DD-RSH-CAM run on ZnMgO₂ (space group Pmc2₁), Rh substitutional on Mg (RhMg), ordered alloy (remark: less sure for a partly filled d or f shell; the host's gap may be too wide) finished: transition level above valence band (0/-1) = 5.60 eV, transition level below conduction band (0/-1) = 0.13 eV
DFT (PBEsol) run on β-Si₃N₄(0001) covered with NH₂ (6.0 nm⁻²) and NH (6.0 nm⁻²), band of the rock of CH3 bonded to N (mixed with the rock of CH3 bonded to C; the higher in wavenumber of 2 such; 2 modes per cell) at the reacting site before the step N-Hf(NH2)(NEtMe)2* + NH3 → N-Hf(NH2)2(NEtMe)* + HNEtMe (earlier: Hf(NEtMe)4 binds at N-H and loses NEtMe as HNEtMe, then NH3 replaces the grafted group's NEtMe with NH2, releasing HNEtMe), in-plane cell area of 1.5 nm² (remark: such values missed their lab check in r2SCAN+rVV10) finished: harmonic wavenumber (intensity-weighted mean) = 1199 cm-1
r2SCAN + Landauer transport run on Ni at the (112̄3)[11̄00] symmetric tilt boundary in hexagonal close-packed Ru, occupying Ru lattice sites, 3.63 solutes per nm² (remark: this method missed its lab check on pure metals' clean boundaries; the solute changed the boundary's structure; may not be converged) finished: specific resistance added to the clean boundary's = -0.030 fΩ m², specific resistance = 0.620 fΩ m², mean electron reflection probability = 51.9 %, Landauer conductance per area = 0.8377 ×10¹⁵ S/m²
DD-PBE0 on r2SCAN geometries run on single interstitial Co atom in a-MgAl₂O₄, q = +1, midgap Fermi level, mean over the most stable site in each supercell (remark: not checked against measurements; a learned potential made the glass) finished: solution energy (against a free Co atom) = -2.40 eV
optB88-vdW//rev-vdW-DF2 run on Ni(iPr-amd)2 adsorbed on Al/Ni-terminated NiAl(110) precovered with 2.4 CH3 per nm², 1.64 nm² cell, iPr-amd: N,N'-diisopropylacetamidinate (remark: the same calculation in rev-vdW-DF2 missed its lab check on clean surfaces; it binds differently on the clean surface) finished: change in adsorption energy from the clean surface (positive if weaker) = -0.36 eV
PBEsol on HSE06 geometries run on cubic In₂O₃, Ir substitutional on In (IrIn), charge +2, spin 1, on the In site with 6 O at a mean 2.18 Å, about Ci symmetry, nucleus: O with 1 Ir at 2.01 Å and 3 In at 2.23 to 2.28 Å, 2.01 Å from the atom with the most spin, mean of 2 alike finished: isotropic ¹⁷O hyperfine coupling a = -0.78 MHz, axial ¹⁷O hyperfine coupling b (A∥ = a + 2b) = -3.59 MHz, quadrupole coupling eQVzz/h of ¹⁷O = -4.53 MHz, net spin on the atom (in its Voronoi cell) = 0.045 electrons
r2SCAN+rVV10 run on initially bare Nb(110), after adsorbing 3.3 N per nm², 0.92 nm² cell finished: number of broken back bonds in the cell = 0
HSE06 ΔSCF on r2SCAN+rVV10 geometries run on pristine (101) facet of anatase TiO₂, N atom (bonded to H, N and C; donating an H bond to O) of intact adsorbed benzotriazole, 0.86 nm⁻² coverage (remark: its lab check passed, but had no case like this) finished: core-level N 1s binding energy (from the vacuum level of the adsorbate-free surface, calibrated to one measured line) = 406.36 eV
r2SCAN on an unrelaxed geometry taken from a crystal run on gaseous Ni2(C8H20O4Sb)4, from the crystal with space group P1̄, Z = 1 per primitive cell finished: energy of the S = 2 state relative to the broken-symmetry S = 0 state = 1.0 kJ/mol, energy of the S = 1 state relative to the broken-symmetry S = 0 state = 83 kJ/mol, energy of the S = 0 state relative to the broken-symmetry S = 0 state = 340 kJ/mol, energy of the S = 3 state relative to the broken-symmetry S = 0 state = 380 kJ/mol
DFT (r2SCAN) run on ZrHfO₄ (space group Pc), Rh substitutional on Hf (RhHf), M_tot = 1 μ_B at q = -2, M_tot = 0 μ_B at q = -3, metastable state at q = -2 (remark: this method missed its lab check) finished: transition level above valence band (-2/-3) = 2.81 eV, transition level below conduction band (-2/-3) = 1.66 eV
DFT (PBEsol) run on fully passivated Ge(100)-2×1 with one SH on each dimer atom along one side of the row and one H on each along the other, band of the antisymmetric N-C stretch of CH3 bonded to N (3 modes per cell) at the reacting site after the step S-H* + Hf(NMe2)4 → S-Hf(NMe2)3* + HNMe2, in-plane cell area of 1.3 nm² (remark: the product may have lower forms) finished: harmonic wavenumber (intensity-weighted mean) = 1180 cm-1
r2SCAN on r2SCAN+rVV10 geometries run on clean m-HfO₂(001), C atom (bonded to H and 3 F) of intact adsorbed CHF3, 0.95 nm⁻² coverage (remark: the surface is metastable, as it has a lower form; a bond of the surface opens; less sure, as electrons probably drifted into a level that the hole pulls down) finished: Bader charge of C (with the core hole, counting its charge) = 0.85 e, adsorbate's gain of Bader electrons with the core hole (which overstates the charge transfer) = 0.20
HSE06 on r2SCAN geometries run on a-InGaZnO (In:Ga:Zn = 2:3:1), H atom (neighbours Ga at 1.62 Å (which has 4 O), In at 2.07 Å (6 O); nearest O at 2.35 and 2.58 Å) at an O vacancy with one H 3.4 Å away (charge 0; as H on metal; the missing O was bonded to 2 In and 2 Ga; the metals nearest to the vacant site are In at 2.2 Å, In at 2.3 Å, Zn at 2.4 Å, In at 2.7 Å and Ga at 3.2 Å) (remark: not checked against measurements; a learned potential made the glass; this form is never the stable one in HSE06) finished: isotropic ¹H hyperfine coupling = 4.1 MHz, principal ¹H hyperfine value (smallest in size) = 3.2 MHz, principal ¹H hyperfine value (middle in size) = 3.7 MHz, principal ¹H hyperfine value (largest in size) = 5.5 MHz
DD-PBE0 on HSE06 geometries run on 4H-SiC (space group P63mc), Pt on Si's site, 4H polytype, charge -1, spin 3/2, on the hexagonal site of Si, about C3v symmetry, nucleus: C with 4 Si at 1.87 to 1.90 Å, 4.8 Å from the atom with the most spin, mean of 3 alike finished: isotropic ¹³C hyperfine coupling a = 3.93 MHz, axial ¹³C hyperfine coupling b (A∥ = a + 2b) = 0.61 MHz, net spin on the atom (in its Voronoi cell) = 0.016 electrons
HSE06 on r2SCAN geometries run on amorphous In-Ga oxide (In:Ga = 1:1), O atom (bonded to 2 In and 2 Ga; to 1 In and 2 Ga without the defect; 3.20 Å from the defect) at an O vacancy (charge +2; the missing O was bonded to 1 In and 2 Ga; nearest metals Ga at 1.9 Å, Ga at 2.1 Å, In at 2.4 Å, In at 3.4 Å and In at 3.6 Å) (remark: such values missed their lab check; a learned potential made the glass; the sign means little, as η is near 1) finished: quadrupole coupling C_Q of ¹⁷O = -4.30 MHz
RPBE//rev-vdW-DF2 run on reaction P(CH₃)₃* → P(CH₃)₂* + CH₃* on Al/Cu-terminated θ-CuAl₂(101) (remark: not checked against measurements) finished: reaction energy (each species adsorbed separately) = -0.01 eV
HSE06 on r2SCAN geometries run on amorphous In-Ga oxide (In:Ga = 3:1), Ga atom (bonded to 4 O; 3.99 Å from the defect) at an O vacancy (charge 0; the missing O was bonded to 2 In and 2 Ga; nearest metals Ga at 1.7 Å, In at 2.3 Å, Ga at 2.4 Å, In at 2.5 Å and Ga at 3.5 Å) (remark: such values missed their lab check; a learned potential made the glass; the structure isn't a minimum in HSE06; it may ionize in a larger cell) finished: quadrupole coupling C_Q of ⁷¹Ga = -10.8 MHz
optB86b-vdW on r2SCAN geometries run on HfB2 (space group P6/mmm), Mg migration by the vacancy mechanism, on Hf's site, paired with a vacancy of Hf (remark: the same calculation in r2SCAN missed its lab check; may not be converged with the cell's size) finished: activation energy of diffusion at a fixed vacancy concentration = 6.03 eV
ωB97X-D3(BJ) run on the transition state of the gas-phase abstraction Sc(Me-amd)Cp2 + H → Sc(CH3NC(CH2)NCH3)Cp2 + H2, doublet path; Me-amd: N,N'-dimethylacetamidinate finished: C-H distance (breaking bond) = 1.34 Å, C-H Mayer bond order (breaking bond) = 0.49, H-H distance (forming bond) = 0.95 Å, H-H Mayer bond order (forming bond) = 0.50
DFT (r2SCAN) run on GaAs (space group F-43m), ordered alloy with N on 1 of 8 As sites, neutral Ga8As7N cell of symmetry F-43m, in tension along [111], other stresses relaxed (remark: the structure may change to another form before the highest stress; on a coarse k-mesh that may miss the band edges) finished: band gap (from the highest filled to the lowest empty level, so zero if the guest adds carriers, at r2SCAN's highest stress) = 0.00 eV
rev-vdW-DF2 run on W(CO)₃ on W(110) finished: longest W-C bond length within the adsorbate = 2.48 Å, W-O bond length within the adsorbate = 2.11 Å
transition-state theory on PBE0-D3(BJ) on r2SCAN+rVV10 geometries run on glassy GeS₂, one CO2 molecule (remark: not checked against measurements; a learned potential made the glass; uncertain by an order of magnitude or more; a real film may be far more permeable; in some cells the barrier is only a lower bound for its path) finished: log10 of the permeability in mol/(m s Pa) (dilute gas, 200 °C, median over 5 cells) = -18.6, log10 of the permeability in mol/(m s Pa) (dilute gas, 400 °C, median over 5 cells) = -17.5
HSE06-D3(BJ)//r2SCAN+rVV10 run on Si(111) surface with each topmost Si atom bonded to one H atom, etch step (*Si)GeH2(OH) + HF(g) + H2O(g) → *SiH + GeH2F(OH)(g) + H2O(g) (HF breaking the last Ge-Si back bond, with H2O as the proton's relay), simulation cell of 1.15 nm² (remark: r2SCAN+rVV10 missed its lab check on barriers; a higher saddle may lie on the way; a lower path may exist; the reference surface relaxed to a lower form; the saddle covers only part of the step) finished: activation barrier (from the adsorbed state) = 1.91 eV, transition-state energy (relative to the separated reactants) = 0.98 eV, reverse barrier (from the adsorbed products) = 1.54 eV
DFT (r2SCAN) run on a-InGaZnO (In:Ga:Zn = 1:4:1), Ga atom (neighbours O at 1.85, 1.86, 1.92 and 2.00 Å; nearest metal In at 3.15 Å; 2.06 Å from the defect) at an O vacancy (charge +1; the missing O was bonded to 3 Ga; nearest metals Ga at 1.8 Å, Ga at 2.1 Å, Ga at 3.0 Å, Zn at 3.1 Å and Ga at 3.5 Å) (remark: a learned potential made the glass; this form is never the stable one in HSE06) finished: net s spin on the atom (in its PAW sphere) = 0.012 electrons, net p spin on the atom (in its PAW sphere) = 0.010 electrons, net d spin on the atom (in its PAW sphere) = 0.007 electrons